Computed values

Calculations on an O vacancy with added F near the interface of amorphous Al2O3 on amorphous InGaZnO4 (6.6 Å into the amorphous InGaZnO4 from interface 2) with r²SCAN (remark: one site in one model; includes a wider rearrangement of the stack; not checked against measurements) yield a binding energy E<sub>b</sub> referenced to an isolated F atom, positive for a bound state, with the defect charge unchanged at +1 of 5.47 eV.

With r²SCAN, we obtain for N on O's site with added F near the interface of amorphous SiO2 on amorphous InGaZnO4 (model 2) (1.5 Å into the amorphous InGaZnO4 from interface 1) (remark: one site in one model; an unsure charge correction; includes a wider rearrangement of the stack; not checked against measurements) a binding energy E<sub>b</sub> referenced to an isolated F atom, positive for a bound state, with the defect charge unchanged at +3 of 4.08 eV and a binding energy of F relative to a free F atom (positive if bound), Fermi level at the VBM of amorphous InGaZnO<sub>4</sub> of 4.08 eV.

Calculations on a regular C-C bond with added F near the interface of SiO2 on the polar faces of 4H-SiC (model 4) (1.1 Å into the 4H-SiC from its (0001) silicon-face interface with SiO<sub>2</sub> (interface 1)) with r²SCAN (remark: one site in one model; the passivant doesn't stay bonded at the defect; the defect moves or rebonds away from this site; not checked against measurements) yield a binding energy E<sub>b</sub> referenced to an isolated F atom, positive for a bound state, with the defect charge unchanged at 0 of 2.20 eV and an E<sub>bind</sub> relative to an isolated F atom (Fermi energy at the 4H-SiC VBM, positive for exothermic binding) of 3.26 eV.